## RbAuS₂ (No. 63), (100) surface plane, film thickness 8.5 Å
r2SCAN results
ionization energy: 4.44 eV

## ordered Cd₀.₈Zn₀.₂S₀.₂Se₀.₈ (No. 160)
HISS results
mean electron effective mass: 0.14 m_e

## CaRuCoSi₂ (No. 119)
PBEsol results
density of states within about 0.2 eV of the Fermi level: 0.560 states/eV per atom
shear modulus (Hill average): 73.62 GPa
Young's modulus (Hill average): 184.9 GPa
elastic constant C11: 225.6 GPa
elastic constant C12: 94.45 GPa
elastic constant C13: 81.57 GPa

## ordered K₀.₅Na₀.₅HgBr₃ (No. 148), (112̄0) surface plane, film thickness 14.2 Å
HSE12+SOC results
electron affinity: 3.68 eV

## lithium niobite (LiNbO₂) (No. 194), Re_Nb center, 1/8 substitution
vdW-DF-cx results
net spin moment of the cell: 1.978 μB
largest spin moment on one atom: 0.664 μB

## ordered Sc₃Cu₂Al₀.₅In₀.₅ (No. 139)
BLYP results
remark: doubtful: it includes the strain energy of another functional's geometry
formation energy: -0.34 eV/atom

## Cu2CdGeS3Te (Cm), Pb substituting for Cu, 1 in 8
r2SCAN+rVV10 results
remark: doubtful: it includes the strain energy of another functional's geometry
substitution energy: 1.25 eV

## Sn₄Se₃S₂ (No. 8)
PBEsol+D3(BJ) results
calculated band gap: 0.00 eV

## BeHg3Zn2Te6 (Cm), Cl substituting for Te (next to 1 Hg and 3 Zn), 1 in 18
HSE06 results
calculated widest gap near the Fermi level: 0.897 eV
calculated gap between filled and empty levels: 0.000 eV

## Zr₃Se₄Te₂, neutral Va_Se center (site 1 of 2) in a sheet, 27-atom simulation cell, with respect to the elemental phases
SevenNet-l3i5 (machine-learned potential) results
formation energy: 2.39 eV

## two-layer pseudowollastonite (calcium metasilicate)
OFR2 results
remark: doubtful: it includes the strain energy of another functional's geometry
formation energy: -3.02 eV/atom
experiment: formation enthalpy -377.4 kcal/mol (α (pseudowollastonite), 298 K)

## Hf₅Se₄ (No. 87), (110) surface plane, film thickness 14.6 Å
r2SCAN results
density of states within about 0.2 eV of the Fermi level: 0.469 states/eV per atom

## YErNi₆Si₄ (No. 191)
WC results
remark: not the ground state
net magnetic moment: 0.23 μB/atom

## Ag₂CrBr₆ (No. 148), sheet, 2-layer-thick film
rev-vdW-DF2 results
remark: doubtful: the smearing may have much effect on the result
net magnetic moment: 0.24 μB/atom

## Sn₂PbP₂Se₆ (No. 147)
r2SCAN results
bulk modulus: 37 GPa

## Zr8C4N (R-3m)
r2SCAN results
density: 6.390 g/cm³
mean distance to the nearest neighbour: 2.296 Å
lattice constant a: 6.643 Å
lattice constant c: 16.15 Å
mean distance from Zr to its 3 nearest neighbours: 2.300 Å

## PtSSe (No. 156), neutral Se_Pt center (next to 6 S), 36-atom supercell
r2SCAN results
density of states within about 0.4 eV of the Fermi level: 0.105 states/eV per atom

## Bi2Sb4SeTe8 (C2/m), sheet, 2 layers
HSE06+D3(BJ) results
electron affinity: 4.32 eV

## Ti₆Sn₂O (No. 225), (111) surface plane, film thickness 14.3 Å
HSE06 results
remark: doubtful: it includes the strain energy of another functional's geometry
surface energy: 1.64 J/m2

## Hf5RuRh4 (P4/mmm), (110) surface, 9.3 Å film
PBEsol results
density of states within about 0.2 eV of the Fermi level: 0.589 states/eV per atom

## silver indium selenide (AgInSe₂) (No. 166), Sn_In center, 1/7 substitution
PBEsol results
density of states within about 0.4 eV of the Fermi level: 0.353 states/eV per atom

## Y₄PoTe₃ (No. 221)
r2SCAN+SOC results
remark: doubtful: the cell and its end members may not have kept one structure
energy of mixing from YPo and YTe in the Fm-3m structure: 7.647 meV/atom

## Ti₂RuB₂ (No. 127), (100) surface plane, film thickness 11.6 Å
HSE06 results
work function: 3.79 eV

## Pt₂NiCu₅ (No. 47), neutral Va_Cu center (site 3 of 4), 32-atom supercell
PBEsol results
density of states within about 0.4 eV of the Fermi level: 0.965 states/eV per atom

## Hf2ZrCrN4 (Pmmm)
r2SCAN+rVV10 results
net magnetic moment: 0.36 μB/atom

## Ba2OsBiO6 (R-3)
r2SCAN results
remark: not the ground state
largest spin moment on one atom: 1.629 μB

## ordered AgAl₀.₂₅Ga₀.₇₅S₂ (No. 5)
PBEsol results
remark: doubtful: it relaxed to a cell whose proportions differ from the given one's by over 8%
formation energy: -0.58 eV/atom

## AgPb₂ClBr₄ (No. 12)
r2SCAN results
mean electron effective mass: 0.41 m_e

## Pt3TeS2Se3, sheet
WC results
remark: doubtful
electron affinity: 4.09 eV

## eulytite (bismuth orthosilicate), Cr_Si center, 1/6 substitution
r2SCAN results
remark: doubtful: two programs disagree under PBEsol
substitution energy: 3.60 eV

## In5NP3As (Cm), (010) surface, 8.1 Å film
PBEsol results
ionization energy: 5.27 eV

## Ti₂Au₂C (No. 166), (101̄1) surface plane, film thickness 5.2 Å
r2SCAN+SOC results
density of states within about 0.2 eV of the Fermi level: 0.482 states/eV per atom